Computed values

orthorhombic Ag2CdSiSe2S2 (Fmm2, #42) by DFT-r2SCAN (remark: signs depend on the cell's orientation) → ions' part of the Pockels coefficient (r51) 2.19 pm/V, ions' part of the Pockels coefficient (r23) -1.14 pm/V, ions' part of the Pockels coefficient (r42) -0.82 pm/V, ions' part of the Pockels coefficient (r13) 1.39 pm/V, ions' part of the Pockels coefficient (r33) 0.09 pm/V
tetragonal Ag2AlBO4 (I-4, #82) by DFT-r2SCAN → energy of formation -1.86 eV per atom
monoclinic Al2(PO4)(OH)3 (C2/m, #12) by DFT-r2SCAN → electron Frohlich coupling 1.95, electron polaron binding 189 meV, electron polaron mass 0.71 m_e, hole Frohlich coupling 5.73, mean longitudinal polar phonon 94 meV
hexagonal BaSn3O4 (P-62c, #190) by DFT-r2SCAN → largest longitudinal e 0.16 C/m², largest longitudinal d 7.6 pC/N, largest shear d 15.2 pC/N, size of hydrostatic d 0.0 pC/N, largest longitudinal g 70.4 mV m/N, largest thickness coupling k2 0.5 %